DFT results

amorphous InGaZnO4 (cooled at 270 K/ps), Zn atom (bonded to 4 O; 3.42 Å from the defect) at interstitial H (charge +1; as a hydroxyl; nearest metals Zn at 2.3 Å, In at 2.6 Å, Ga at 2.6 Å, Zn at 2.7 Å and In at 3.0 Å)
functional: r2SCAN
remark: not checked against measurements; a learned potential made the glass; without the cell's charged background, about 0.2 eV higher per unit of positive charge; with the core hole its sign may differ
ΔEB(Zn 1s, initial state) with respect to the pristine-film Zn average: -0.28 eV
change in the atom's initial-state Zn 1s binding energy on introducing the defect: -0.21 eV